Cs3Pb2CuCl9 (P-3m1) by r2SCAN+rVV10 → N(E<sub>F</sub>) including spin-orbit coupling 0.13 per eV per atom
Y<sub>4</sub>P<sub>2</sub>Se (#166) by r2SCAN+rVV10 → C11 140 GPa, C12 35.7 GPa, C13 42.1 GPa, C33 128 GPa, C44 36.7 GPa, C14 15.1 GPa
Ba<sub>2</sub>SiS<sub>4</sub> (#62) by r2SCAN+rVV10 → C11 78.8 GPa, C12 30.4 GPa, C13 33.6 GPa, C22 85.9 GPa, C23 20.1 GPa, C33 54.8 GPa
CsInThBr6 (P-31c) by r2SCAN+rVV10 → mean atoms-in-molecules (AIM) basin volume for Cs 41.7 Å3, mean atoms-in-molecules (AIM) basin volume for In 33.6 Å3, mean atoms-in-molecules (AIM) basin volume for Th 21.3 Å3, mean atoms-in-molecules (AIM) basin volume for Br 42.1 Å3
PdRhLa<sub>2</sub>As<sub>2</sub>O<sub>2</sub> (#115) by r²SCAN → number of electrons in occupied 5d states per La atom 1.4, occupied La 5d band centre relative to E<sub>F</sub> -4.34 eV, number of electrons in occupied 4f states per La atom 0.2, occupied La 4f band centre relative to E<sub>F</sub> -3.54 eV, number of electrons in occupied 4d states per Rh atom 8.3, occupied Rh 4d band centre relative to E<sub>F</sub> -2.96 eV
VFe14Co (Cmmm) by r²SCAN → absolute value of eQV_zz/h at the cobalt nucleus 16.7 MHz, highest nuclear quadrupole resonance frequency of cobalt 3.54 MHz
GaF3 (Fd-3m) by r²SCAN → CBM effective mass 0.53 m₀
SnGaPd<sub>4</sub>Ba<sub>2</sub> (#164) by r²SCAN → number of electrons in occupied 5p states per Ba atom 6.0, occupied Ba 5p band centre relative to E<sub>F</sub> -13.88 eV, number of electrons in occupied 4d states per Pd atom 9.5, occupied Pd 4d band centre relative to E<sub>F</sub> -3.00 eV, number of electrons in occupied 4s states per Ga atom 1.4, occupied Ga 4s band centre relative to E<sub>F</sub> -6.47 eV
Zn<sub>6</sub>Au<sub>3</sub>Ba<sub>2</sub> (#189) by r²SCAN → density of states at the Fermi energy 0.47 per eV per atom
Ag3SbTe3 (R-3) by HSE06 → computed energy gap 0.92 eV
ScAg<sub>5</sub>F<sub>8</sub> (#82) by HSE06 → computed minimum direct band gap 2.63 eV, computed band gap including spin-orbit coupling 2.41 eV
Mo<sub>3</sub>ThRb<sub>2</sub>O<sub>12</sub> (#15) by r²SCAN → dE_g/dP -31.9 meV/GPa, computed band gap volume deformation potential 1.05 eV, computed slope of the minimum direct gap vs. ln(V/V<sub>0</sub>) 1.06 eV, incompressibility K 33.1 GPa